DFT results

## Sc$_{2}$Pd$_{4}$ZnIn (space group R$\bar{3}$m), Sn$_\text{In}$, 1/4 substitution
r2SCAN results
average DOS within approximately ±0.4 eV of the Fermi level: 0.484 states/eV per atom

## HfTaC$_{2}$(110) slab (space group P4/nmm), film thickness 9.0 Å
PBEsol results
work function φ: 3.65 eV

## BaBiBS$_{4}$ (space group P$\bar{1}$), In$_\text{B}$, 1/6 substitution
r²SCAN+rVV10 results
substitution energy: 1.03 eV

## CdZnGeO$_{4}$ (space group Imma), In$_\text{Zn}$, 1/4 substitution
PBEsol results
remark: doubtful
substitution energy: 0.46 eV

## MgZr3Pt2PdAl2 (space group Amm2), (110) surface, 3.5 Å film
PET-OMAD-S (machine-learned potential) results
surface energy σ: 1.78 J/m2

## Mn$_{2}$CoB$_{2}$ (space group Cmmm), Ni$_\text{Mn}$, with 8.33% nickel
PBEsol results
lattice parameter a: 2.914 angstrom
unit-cell parameter b: 10.36 angstrom
c lattice constant: 2.851 angstrom
average distance from the dopant site to its 6 nearest neighbors: 2.124 angstrom
atomic volume change ΔΩ/Ω$_{0}$: 0.001 %

## Cs$_{2}$PdSeTe (space group Cm), As$_\text{Te}$, 1/7 substitution
HSE06 results
lattice parameter a: 9.055 angstrom
unit-cell parameter b: 11.04 angstrom
c lattice constant: 3.971 angstrom
average distance from the dopant site to its 2 nearest neighbors: 2.430 angstrom
atomic volume change ΔΩ/Ω$_{0}$: -0.764 %

## Sc5In4Ga (space group P4/mmm), neutral In-on-Ga antisite, 40-atom cell, from the pure elements
BEEF-vdW results
remark: doubtful: it includes the strain energy of another functional's geometry
defect formation enthalpy ΔH$_{f}$: 0.60 eV

## Ba$_{2}$TaN$_{3}$(001) slab (space group C2/c), film thickness 19.7 Å
HSE06 results
calculated E$_{gap}$: 2.83 eV

## HfTiSe$_{3}$Te (space group P3m1)
v2-sregTM results
remark: doubtful
average DOS within approximately ±0.4 eV of the Fermi level: 0.373 states/eV per atom

## Mg$_{2}$SeI$_{2}$ (space group P$\bar{3}$m1)
SCAN+rVV10 results
volume: 28.3 Å3/atom

## Co$_{2}$PtNi (space group I4/mmm)
MS1 results
calculated E$_{gap}$: 0.00 eV

## RbAg2Cl3 (space group Immm), (010) surface, 8.2 Å film
HSE06 results
surface energy σ: 0.13 J/m2

## Ba$_{2}$BiSb$_{3}$O$_{8}$ (space group Cm)
PBEsol+D3 results
remark: doubtful: it includes the strain energy of another functional's geometry
E$_{f}$: -1.85 eV atom⁻¹

## Ta3AlB8 (space group P6/mmm), Cl substituting for B (site 1 of 2), 4.17% Cl
PBEsol results
average DOS within approximately ±0.4 eV of the Fermi level: 0.207 states/eV per atom

## TiPdNiAl(110) slab (space group F$\bar{4}$3m), film thickness 10.6 Å
vdW-DF-cx results
average DOS within approximately ±0.2 eV of the Fermi level: 0.766 states/eV per atom

## TaNbC$_{2}$ (space group R3m)
PBEsol results
remark: without LO-TO splitting
maximum zone-center phonon frequency (no LO-TO splitting): 703 cm-1

## Rb$_{4}$AuBr$_{3}$ (space group Cmmm), O$_\text{i}^{0}$, 32-atom supercell, referenced to the pure elements
LDA results
remark: doubtful: it includes the strain energy of another functional's geometry
defect formation enthalpy ΔH$_{f}$: -1.68 eV

## GeN4SiZr (space group #24), Al substituting for Ge (Al_Ge), sublattice concentration 1/4
LDA results
remark: doubtful: the moment doesn't fit the electron count, so bands are partly filled on this k-mesh
total spin magnetic moment of the cell: 0.836 μB
largest atomic spin magnetic moment: 0.230 μB

## spodumene (LiAlSi$_{2}$O$_{6}$), (001) slab, film thickness 4.9 Å
HSE06 results
calculated minimum direct band gap: 4.508 eV

## In6NP2As3 (space group P1), Sn substituting for As (site 1 of 3), 1 in 12
r²SCAN+D3(BJ) results
remark: doubtful
substitution energy: 1.95 eV

## InSn$_{3}$Te$_{4}$ (space group P4/mmm), Pb$_\text{Sn}$ (site 1 of 2), 1/12 substitution
r2SCAN results
average DOS within approximately ±0.4 eV of the Fermi level: 0.238 states/eV per atom

## LiNbO3-type MgTiO3 (space group R3c)
PBEsol results
lattice parameter a: 5.070 angstrom
c lattice constant: 13.69 angstrom
experiment: a = 5.077, c = 13.716 Å (LiNbO3-type, quenched from 21 GPa and 1600 °C, measured at ambient pressure, powder X-ray diffraction)

## Mg$_{3}$Lu$_{2}$ScN$_{3}$O$_{3}$ (space group C2/m)
HLE16 results
mean electronic dielectric constant ε$_{∞}$: 5.423
n$_{avg}$ (long-wavelength limit, mean over directions): 2.329

## Hf$_{2}$TiGeO$_{8}$ (space group P2/m), Vac$_\text{O}^{0}$ (next to 1 Ge and 2 Hf), 24-atom supercell, referenced to the pure elements
SevenNet-0 (machine-learned potential) results
defect formation enthalpy ΔH$_{f}$: 5.08 eV

## V$_{2}$RuSi$_{2}$ (space group P4/mbm)
SG4 results
E$_{f}$: -0.57 eV atom⁻¹

## BaNiGa$_{2}$ (space group Cmcm), Fe$_\text{Ni}$, 1/8 substitution
PBEsol results
average DOS within approximately ±0.4 eV of the Fermi level: 0.618 states/eV per atom
spin polarisation near the Fermi level: -5.43 %
largest atomic spin magnetic moment: 1.794 μB

## Pt$_{5}$S$_{2}$Se$_{3}$Te$_{5}$ (space group P3m1), Sb$_\text{Te}$ (site 4 of 5), 1/15 substitution
r²SCAN+D3(BJ) results
substitution energy: -0.09 eV

## La$_{2}$Pt$_{4}$ZnGa$_{3}$ (space group P$\bar{4}$m2), Vac$_\text{Pt}^{0}$ (site 2 of 3), 30-atom supercell
PBEsol results
average DOS within approximately ±0.4 eV of the Fermi level: 0.600 states/eV per atom

## L12 AuCu$_{3}$, In$_\text{Cu}$, 1/24 substitution
SevenNet-l3i5 (machine-learned potential) results
substitution energy: 0.11 eV

## HfPtPd$_{2}$Te$_{8}$ (space group P3m1), Pd$_\text{i}^{0}$, 36-atom supercell
r²SCAN-L results
average DOS within approximately ±0.4 eV of the Fermi level: 0.429 states/eV per atom

## YScFe$_{2}$CGe$_{2}$(010) slab (space group Cm), film thickness 7.7 Å
HSE06 results
remark: doubtful: it includes the strain energy of another functional's geometry
surface energy σ: 1.38 J/m2